Calculated properties

Task: estimate the HSE06 ΔSCF on r2SCAN+rVV10 geometries result for an N atom (bonded to 2 C and Si, and to Zr of the surface; one of 2 alike) of intact adsorbed SiH(NMe2)3 on hydroxylated monoclinic ZrO2(-111), with 4.5 bridging OH per nm² (coverage 0.75 per nm²) (remark: not checked against measurements; a bond of the surface opens).
Answer: N 1s binding energy shift with respect to N bound to 2 C and one Si in gaseous tris(dimethylamino)silane 0.20 eV

Task: estimate the r2SCAN ΔSCF on HSE06 geometries result for an N atom (bonded to 4 Si at 1.80 to 2.03 Å; 2.0 Å from the defect's centre; 5.5 Å into the amorphous Si3N4 from the other interface) at a Si dangling bond (backed by three N) (charge +1; 6.4 Å into the amorphous Si3N4 from the interface) in a stack of SiO2 on Si3N4 (model 2) (remark: atoms' shifts narrowly missed their lab check; one small model of the interface).
Answer: nitrogen 1s binding energy minus its average over the interior of the amorphous Si$_{3}$N$_{4}$ lacking the defect 2.03 eV

Task: estimate the r2SCAN ΔSCF on r2SCAN+rVV10 geometries result for an N atom (in a molecule with no bond to the surface; bonded to 2 C and Si; accepting an H bond from O) of intact adsorbed trimethyl(pyrrolidino)silane on hydroxyl-terminated α-Al$_{2}$O$_{3}$(0001) at a bridging OH coverage of 15.3 nm⁻² (coverage 0.73 per nm²) (remark: not checked against measurements).
Answer: core-level N 1s binding-energy shift (relative to N bonded to 2 C and Si in gaseous SiMe3(NC4H8)) -0.55 eV, initial-state part of the N 1s shift (relative to N bonded to 2 C and Si in gaseous SiMe3(NC4H8)) 0.32 eV and final-state (screening) part of the N 1s shift (relative to N bonded to 2 C and Si in gaseous SiMe3(NC4H8)) -0.87 eV

Q: What does r2SCAN ΔSCF on r2SCAN+rVV10 geometries give for an N atom (in C4H12NSi; bonded to 2 C and Si; accepting an H bond from O) of the adsorbed product of the step O-H* + SiH2(NEt2)2 → O-SiH2(NEt2)* + HNEt2 on Ge(100)-(2×1):H,OH with one of each on every dimer and all OH along the same edge of the row (coverage 0.78 per nm²) (remark: not checked against measurements; the product may have lower forms)?
A: The core-level N 1s binding-energy shift relative to N bonded to 2 C and Si in gaseous SiH2(NEt2)2 is -0.27 eV, the initial-state part of the N 1s shift (relative to N bonded to 2 C and Si in gaseous SiH2(NEt2)2) is 0.96 eV and the final-state (screening) part of the N 1s shift (relative to N bonded to 2 C and Si in gaseous SiH2(NEt2)2) is -1.23 eV.

Task: estimate the r2SCAN ΔSCF on r2SCAN+rVV10 geometries result for an N atom (in C8H25N4Sn; bonded to H, 2 C and Sn) of reacted Sn(NMe2)4 (turned into C8H25N4Sn (with H from the slab, on Hf and O)) on hydroxyl-terminated monoclinic HfO$_{2}$ (-111) (terminal OH: 2.3 nm⁻², bridging OH: 2.3 nm⁻², H$_{2}$O: 2.3 nm⁻²) (coverage 0.76 per nm²) (remark: not checked against measurements; other products may be lower).
Answer: N 1s core-level shift (CLS) referenced to N with 2 C and one Sn as bonded neighbors in the isolated Sn(NMe2)4 molecule 1.47 eV, initial-state contribution to the N 1s core-level shift relative to N bonded to 2 C and Sn in gas-phase Sn(NMe2)4 1.91 eV and ΔE$_{FS}$(N 1s) relative to N bonded to 2 C and Sn in gaseous Sn(NMe2)4 -0.44 eV

Task: estimate the r2SCAN ΔSCF on r2SCAN+rVV10 geometries result for an N atom (in C6H18N3Sn; bonded to 2 C and Sn; one of 2 alike) of the adsorbed product of the step O-H* + Sn(NMe2)4 → O-Sn(NMe2)3* + HNMe2 on hydroxylated wurtzite ZnO(10-10) slab with surface densities of 3.0 terminal OH, 3.0 bridging OH and 3.0 H$_{2}$O per nm² (coverage 0.75 per nm²) (remark: not checked against measurements; the product may have lower forms).
Answer: N 1s core-level shift (CLS) referenced to N with 2 C and one Sn as bonded neighbors in the isolated Sn(NMe2)4 molecule -1.12 eV, initial-state contribution to the N 1s core-level shift relative to N bonded to 2 C and Sn in gas-phase Sn(NMe2)4 -0.34 eV and ΔE$_{FS}$(N 1s) relative to N bonded to 2 C and Sn in gaseous Sn(NMe2)4 -0.78 eV

Q: What does PBEsol ΔSCF on r2SCAN+rVV10 geometries give for an N atom (in C2H10N3Si; bonded to H, N and Si) of the adsorbed product of the step N-SiH(NMe2)2* + N2H4 → N-SiH(NMe2)(NHNH2)* + HNMe2 (earlier: SiH(NMe2)3 binds at N-H and loses NMe2 as HNMe2) on (0001) surface of β-Si$_{3}$N$_{4}$ with NH$_{2}$ and NH coverages of 6.0 and 6.0 nm⁻² (coverage 0.67 per nm²) (remark: not checked against measurements; the product may have lower forms)?
A: The N 1s BE shift (reference: N attached to N and 2 H in N$_{2}$H$_{4}$ vapor) is -2.73 eV.

Q: What does r2SCAN ΔSCF give for a Zn-for-Ga substitution adjacent to a F-for-N substitution in wurtzite GaN (charge -1, atom: N with 3 Ga at 1.89 to 1.92 Å and 1 Zn at 1.99 Å, 2.0 Å from the defect) (remark: such values missed their lab check)?
A: The N 1s core-level shift (CLS) referenced to the ideal bulk crystal is -0.91 eV, the initial-state N 1s binding-energy shift with respect to the pristine crystal is -0.95 eV and the final-state term of the N 1s CLS (referenced to the defect-free bulk) is 0.04 eV.

Task: estimate the PBEsol ΔSCF on r2SCAN+rVV10 geometries result for an N atom (in C4H13N2OZr; bonded to 2 C and Zr) of the adsorbed product of the step O-Zr(NMe2)3* + H2O → O-Zr(NMe2)2(OH)* + HNMe2 (earlier: Zr(NMe2)4 binds at O-H and loses NMe2 as HNMe2) on amorphous InGaZnO$_{4}$ surface at a coverage of 6.9 OH per nm² (coverage 0.86 per nm²) (remark: not checked against measurements; one small patch, and a learned potential made the glass; the surface is metastable, as it has a lower form; the product may have lower forms).
Answer: N 1s core-level shift relative to N bonded to 2 C and Zr in gas-phase Zr(NMe2)4 -0.32 eV

Q: What does PBEsol ΔSCF on r2SCAN+rVV10 geometries give for an N atom (bonded to 2 C and Hf, and to Al of the surface) of intact adsorbed Hf(NMe2)4 on AlN(10-10), with one F on each top Al and one H on each top N (coverage 1.08 per nm²) (remark: not checked against measurements)?
A: The N 1s XPS chemical shift vs. N bonded to 2 C and one Hf in gaseous tetrakis(dimethylamido)hafnium is 1.02 eV.

Task: estimate the r2SCAN ΔSCF on HSE06 geometries result for an N atom (bonded to 2 Si at 1.72 Å and 1 Ga at 1.90 Å; 2.8 Å from the defect's centre; 1.2 Å into the amorphous Si3N4 from the interface at the Ga face (0001) of GaN) at an N dangling bond (backed by two Si and one Ga) (charge 0; spin moment 1 μB; 1.3 Å into the amorphous Si3N4 from the interface at the Ga face (0001) of GaN) in a stack of Si3N4 on the polar faces of GaN (remark: atoms' shifts narrowly missed their lab check; one small model of the interface; the mean of any spin-split line; the carrier is trapped on other atoms nearby; includes this model's interface dipole).
Answer: ΔBE(N 1s) vs. the interior average of defect-free GaN -0.49 eV

Q: What does PBEsol ΔSCF on HSE06 geometries give for an N atom (bonded to 4 Si at 1.84 to 1.88 Å; 1.8 Å from the defect's centre; 2.9 Å into the amorphous Si2N2O from the interface) at a Si dangling bond (backed by two N and one O) (charge +1; 3.6 Å into the amorphous Si2N2O from the interface) in a stack of Si$_{2}$N$_{2}$O/Si(001) (remark: atoms' shifts narrowly missed their lab check; one small model of the interface)?
A: The nitrogen 1s binding energy minus its average over the interior of the amorphous Si$_{2}$N$_{2}$O lacking the defect is 1.72 eV, the N 1s core-level shift in the initial-state approximation, relative to the average for atoms inside the amorphous Si$_{2}$N$_{2}$O in the absence of the defect is 1.97 eV and the final-state relaxation component of the nitrogen 1s photoemission shift from the average line inside the amorphous Si$_{2}$N$_{2}$O before the defect is introduced is -0.25 eV.

Task: estimate the PBEsol ΔSCF on r2SCAN+rVV10 geometries result for an N atom (in H8NSi3; bonded to 3 Si) of reacted trisilylamine (split into H8NSi3 (on Cu and O) and H (on Cu)) on bare Cu2O(111) (coverage 0.81 per nm²) (remark: not checked against measurements; another termination may be more stable; the surface is metastable, as it has a lower form; other products may be lower).
Answer: N 1s binding energy shift relative to N bonded to 3 Si in gas-phase SiH$_{3}$(NSi$_{2}$H$_{6}$) -0.68 eV

Q: What does PBEsol ΔSCF on HSE06 geometries give for an N atom (bonded to 1 H at 1.05 Å, 1 N at 1.52 Å and 2 Si at 1.92 to 1.96 Å; 1.5 Å from the defect's centre; 2.2 Å into the amorphous Si3N4 from the interface at the metal face (0001) of Al0.25Ga0.75N) at an N dangling bond (backed by two Si and one Ga) (charge +1; 1.4 Å into the amorphous Si3N4 from the interface at the metal face (0001) of Al0.25Ga0.75N) in a stack of Si$_{3}$N$_{4}$/Al$_{0.25}$Ga$_{0.75}$N (polar faces) (remark: atoms' shifts narrowly missed their lab check; one small model of the interface)?
A: The N 1s core-level shift relative to the same atom in the defect-free structure is 3.01 eV, the contribution of initial-state effects to the nitrogen 1s XPS shift compared with the same atom without the defect is 3.47 eV and the N 1s chemical shift due to final-state effects, relative to the same atom in the defect-free system is -0.46 eV.

Q: What does RPBE ΔSCF on r2SCAN+rVV10 geometries give for an N atom (in C2H6N; bonded to 2 C, and to 2 W of the surface) of the adsorbed product of the step Ti(NMe2)4 → Ti(NMe2)3* + NMe2* on p(2×1)-O/W(110) (0.5 ML, threefold hollow) (coverage 0.88 per nm²) (remark: not checked against measurements; the product may have lower forms)?
A: The N 1s binding energy shift with respect to N bound to 2 C and one Ti in gas-phase TDMAT (work function of the adsorbate-free surface added) is 0.67 eV.

Task: estimate the PBEsol ΔSCF on r2SCAN+rVV10 geometries result for an N atom (in C6H18N3Ti; bonded to 2 C and Ti) of the adsorbed product of the step Ti(NMe2)4 → Ti(NMe2)3* + NMe2* on bare Ir(111) (coverage 0.98 per nm²) (remark: not checked against measurements; the product may have lower forms; the hole is probably overscreened in this small cell).
Answer: N 1s binding energy shift with respect to N bound to 2 C and one Ti in gas-phase TDMAT (work function of the adsorbate-free surface added) 0.58 eV

Q: What does r2SCAN ΔSCF on HSE06 geometries give for an N atom (bonded to 3 Si at 1.75 to 1.88 Å; 2.9 Å from the defect's centre; 2.0 Å into the amorphous Si4O5N2 from the interface) at an N vacancy (charge 0; spin moment 1 μB; 1.6 Å into the amorphous Si4O5N2 from the interface) in a stack of Si4O5N2 on Si(001) (remark: atoms' shifts narrowly missed their lab check; one small model of the interface; the mean of any spin-split line; the carrier is trapped on other atoms nearby)?
A: The N 1s core-level shift relative to the same atom in the defect-free structure is 0.08 eV.

Q: What does HSE06 ΔSCF on r2SCAN+rVV10 geometries give for an N atom (in H3N2; bonded to H and N, and to Sn of the surface; accepting 2 H bonds from O) of the adsorbed product of the step OH* + N2H4 → NHNH2* + H2O on rutile SnO$_{2}$(110) bearing terminal and bridging OH at 4.7 and 4.7 nm⁻² respectively (coverage 0.78 per nm²) (remark: not checked against measurements; the product may have lower forms)?
A: The N 1s BE shift (reference: N attached to N and 2 H in N$_{2}$H$_{4}$ vapor) is -1.82 eV.

Q: What does RPBE ΔSCF on r2SCAN+rVV10 geometries give for an N atom (bonded to C and W, and to Ti of the surface) of intact adsorbed W(NtBu)2(NMe2)2 on pristine C54 TiSi$_{2}$(001) (coverage 0.64 per nm²) (remark: not checked against measurements; the thin slab distorts; the surface is metastable, as it has a lower form; partly dissociated, with a bond stretched by over 18%; a bond of the surface opens)?
A: The core-level N 1s binding-energy shift (relative to N bonded to C and W in gaseous W(NtBu)2(NMe2)2, after adding the adsorbate-free surface's work function) is -1.88 eV.

Q: What does PBEsol ΔSCF on r2SCAN+rVV10 geometries give for an N atom (bonded to 2 C and Hf, and to Ti of the surface; one of 3 alike) of intact adsorbed Hf(NEtMe)4 on bare (100) face of TiN (coverage 0.56 per nm²) (remark: not checked against measurements; the hole is probably overscreened in this small cell)?
A: The core-level N 1s binding-energy shift (relative to N bonded to 2 C and Hf in gaseous Hf(NEtMe)4, after adding the adsorbate-free surface's work function) is -0.83 eV.

Q: What does HSE06 ΔSCF give for an N atom (bonded to 1 Si at 1.85 Å and 3 Ga at 1.94 to 2.00 Å; bonded to the added Si; 1.4 Å into the GaN from the interface at the Ga face (0001) of GaN) at a Ga dangling bond (backed by three N) with Si in place of the Ga (charge 0; 0.6 Å into the GaN from the interface at the Ga face (0001) of GaN) in a stack of SiO$_{2}$/GaN (polar faces) (remark: atoms' shifts narrowly missed their lab check; one small model of the interface)?
A: The ΔBE(N 1s) vs. the interior average of defect-free GaN is -0.29 eV.

Task: estimate the HSE06 ΔSCF result for an N atom (bonded to 1 H at 1.01 Å and 3 Ga at 1.95 Å; bonded to the added H; 6.3 Å into the Al0.25Ga0.75N from the interface at the Ga face (0001) of GaN) at interstitial H (charge +1; 5.3 Å into the Al0.25Ga0.75N from the interface at the Ga face (0001) of GaN) in a stack of fully strained Al$_{0.25}$Ga$_{0.75}$N on (0001) GaN (remark: atoms' shifts narrowly missed their lab check; one small model of the interface; the alloy is an ordered stand-in).
Answer: N 1s core-level shift relative to the same atom in the defect-free structure 1.26 eV

Q: What does r2SCAN ΔSCF on r2SCAN+rVV10 geometries give for an N atom (bonded to 2 C and Ge, and to Cu of the surface) of intact adsorbed Ge(NMe2)4 on pristine Cu(111) (coverage 1.14 per nm²) (remark: not checked against measurements; the hole is probably overscreened in this small cell)?
A: The core-level N 1s binding-energy shift (relative to N bonded to 2 C and Ge in gaseous Ge(NMe2)4, after adding the adsorbate-free surface's work function) is 0.61 eV and the final-state (screening) part of the N 1s shift (relative to N bonded to 2 C and Ge in gaseous Ge(NMe2)4, after adding the adsorbate-free surface's work function) is -2.14 eV.

Q: What does RPBE ΔSCF on r2SCAN+rVV10 geometries give for an N atom (bonded to 2 C and Zr; one of 2 alike) of intact adsorbed Zr(NEtMe)4 on bare, unpassivated NiSi(010) (space group No. 62, Pnma setting, b shortest) (coverage 0.44 per nm²) (remark: not checked against measurements; the thin slab distorts; the surface is metastable, as it has a lower form; partly dissociated, with a bond stretched by over 18%)?
A: The core-level N 1s binding-energy shift (relative to N bonded to 2 C and Zr in gaseous Zr(NEtMe)4, after adding the adsorbate-free surface's work function) is -0.08 eV.